ScInAl2N4 in C2/m, +2% biaxial strain in the (001) plane; DFT-r2SCAN; longest distance from Al to its first shell of neighbours 2.160 Å; strain normal to the (001) plane -1.305 %
InGaAl2P4 in No. 38, (001) in-plane biaxial strain of +1%; DFT-r2SCAN; longest distance from Al to its first shell of neighbours 2.421 Å; strain normal to the (001) plane -0.996 %